Task: estimate the HSE06 result for Ba3GeO5 in P-43m.
Answer: computed VBM–CBM gap 3.88 eV

Q: What does HSE12s give for CrMo3Ru2 in R-3m?
A: The compression modulus is 283 GPa.

Task: estimate the AFQMC result for Ca2SeTe in P-6m2.
Answer: cohesive energy Ec 4.003 eV per atom

Q: What does PET-OMat-S (machine-learned potential) give for AgFeSb in P4/nmm?
A: The compression modulus is 77 GPa.